Computed values

When a substitutional cadmium impurity at the silver site (CdAg) in alpha′-InAg3 (Pm-3m, No. 221) (substitution level 1/24) is calculated with r2SCAN (remark: doubtful), the ΔE_sub is 0.01 eV.

We ran PET-OMat-S (machine-learned potential) on a substitutional aluminum impurity at the mercury site (AlHg) in stannite-type HgCu2GeS4 (+1.5% biaxial strain in the (001) plane, 1/4 doping) and found that its ΔE_sub is -1.28 eV.